| formula | symmetry | functional | calculated band gap [eV] |
|---|---|---|---|
| CaMo5O8 | P2_1/c, No. 14 | HSE | 0.8 |